Simulation summary

crystal & case & method & remark & result \\
\hline
CH$_2$CHCH$_2$/Cu(111) & - & rev-vdW-DF2 & - & Bader net charge Q$_{ads}$ -0.21 e; ΔΦ upon adsorption (1 adsorbate per 0.9 nm²) -0.57 eV; largest harmonic frequency of the adsorbed species 3100 cm⁻¹ \\
*SiHF$_2$ → *SiF$_2$ + *H on t-MoSi$_2$(112) (tetragonal phase, Si-terminated) & - & r²SCAN+rVV10//rev-vdW-DF2 & not checked against measurements & Δ$_r$E for separately adsorbed species -0.29 eV \\
single Mo atom adsorbed on Ir(111) at a biaxial strain of −3% & - & transition-state theory on r²SCAN+rVV10 & not checked against measurements & Γ$_{hop}$ per path in the easiest direction at 25 °C 51000 s⁻¹; Γ$_{hop}$ per path in the easiest direction at 100 °C 1.9e+06 s⁻¹; Γ$_{hop}$ per path in the easiest direction at 250 °C 1.2e+08 s⁻¹; Γ$_{hop}$ per path in the easiest direction at 400 °C 1.2e+09 s⁻¹ \\
β-ZrF$_4$ (100) facet & ligand transfer F* + CCl4 → Cl* + CFCl3, which hands Cl to a top Zr atom (originally bonded to 6 F), in-plane supercell area: 1.54 nm2 & rev-vdW-DF2//r²SCAN+rVV10 & r2SCAN+rVV10 missed its lab check on barriers & activation barrier relative to the adsorbed state 0.56 eV; TS energy relative to separated reactants 0.21 eV; reverse barrier from an intermediate 0.18 eV; max_(i<j) (E$_j$ − E$_i$) along the reaction path, including desorption 0.56 eV \\
the reaction O2* → 2 O* on Rh(111) precovered with 1.9 acac per nm² & 1.57 nm² cell, acac: acetylacetonate & rev-vdW-DF2 & this method missed its lab check on clean surfaces' barriers; any barrier to entering the layer is left out & TS energy vs. gas-phase reactant -1.72 eV \\
gaseous GaCl2 & name: gallium dichloride & ωB97X-D3(BJ) & - & ω$_{harm}$ (mode 1 of 3, numbered by increasing wavenumber) 120 cm⁻¹; ω$_{harm}$ (mode 2 of 3, numbered by increasing wavenumber) 387 cm⁻¹; ω$_{harm}$ (mode 3 of 3, numbered by increasing wavenumber) 432 cm⁻¹ \\
the reactant complex of the gas-phase ligand exchange AlH(CH3)2 + SiH3N(CH3)2 → AlH(N(CH3)2)(CH3) + SiH3CH3 & singlet & ωB97X-D3(BJ) & - & Al–C separation for the bond that undergoes scission in the reaction 1.97 Å; Mayer bond order of the reaction's scissile Al–C bond 1.05; Si–N separation for the bond that undergoes scission in the reaction 1.79 Å; Mayer bond order of the reaction's scissile Si–N bond 0.88; separation of the aluminum and nitrogen atoms between which the reaction forms a bond 2.06 Å; Al-N Mayer bond order (bond formed by the reaction) 0.44 \\
0.25 ML O(hcp)/Ru(0001)-(2×2) & Cl atom (bonded to 3 Ru of the surface) of reacted HCl (split into Cl (on Ru) and H (on Ru)), surface coverage 0.99 nm⁻² & r²SCAN+rVV10 & other products may be lower & shortest Cl–Ru bond length to the surface 2.45 Å; maximum Cl–Ru bond distance to the substrate 2.51 Å; height z (z = 0 at the top heavy atom of the adsorbate-free surface) 0.8 Å \\